First-principles data

gas-phase reaction VFCl3 → VCl3 + F by ωB97M-V//PBE0-D3(BJ) (remark: unsure, as CCSD(T) disagrees) => DH_298 (bond dissociation enthalpy) 422.3 kJ mol⁻¹, Gibbs free energy of reaction at 298 K and 1 bar 383 kJ mol⁻¹, Gibbs free energy of reaction at 500 K and 1 bar 355 kJ mol⁻¹, Gibbs free energy of reaction at 700 K and 1 bar 328 kJ mol⁻¹
gas-phase reaction Si(NHEt)(NMe2)3 → Si(NMe2)3 + NHEt by ωB97M-V//PBE0-D3(BJ) (remark: not checked against measurements) => DH_298 (bond dissociation enthalpy) 447.3 kJ mol⁻¹, Gibbs free energy of reaction at 298 K and 1 bar 384 kJ mol⁻¹, Gibbs free energy of reaction at 500 K and 1 bar 340 kJ mol⁻¹, Gibbs free energy of reaction at 700 K and 1 bar 297 kJ mol⁻¹
gas-phase reaction PMe2(NMe2) → PMe2 + NMe2 by CCSD(T)//PBE0-D3(BJ) (remark: not checked against measurements) => DH_298 (bond dissociation enthalpy) 292.8 kJ mol⁻¹
gas-phase reaction SbMe2(SMe) → SbMe2 + SMe by PBE0-D3(BJ) (remark: not checked against measurements) => DH_298 (bond dissociation enthalpy) 246.4 kJ mol⁻¹, ΔS of reaction at T = 298 K and p = 1 bar 152 J/(mol K)
the gas-phase reaction InH3(CO) → InH3 + CO by r2SCAN-D4//PBE0-D3(BJ) (remark: this method missed its lab check) => DH_298 (bond dissociation enthalpy) 29.0 kJ mol⁻¹
gas-phase reaction InH3(NCMe) → InH3 + MeCN, NCMe: acetonitrile by CCSD(T)//PBE0-D3(BJ) => DH_298 (bond dissociation enthalpy) 50.8 kJ mol⁻¹
the gas-phase reaction SnMe3(CH2tBu) → SnMe3 + CH2tBu by ωB97M(2)//PBE0-D3(BJ) => DH_298 (bond dissociation enthalpy) 288.7 kJ mol⁻¹
gas-phase reaction Rh(acac)(C2H4)2 → Rh(acac)(C2H4) + C2H4, acac: acetylacetonato by ωB97M-V//PBE0-D3(BJ) (remark: not checked against measurements) => DH_298 (bond dissociation enthalpy) 163.0 kJ mol⁻¹, Gibbs free energy of reaction at 298 K and 1 bar 109 kJ mol⁻¹, Gibbs free energy of reaction at 500 K and 1 bar 72 kJ mol⁻¹, Gibbs free energy of reaction at 700 K and 1 bar 36 kJ mol⁻¹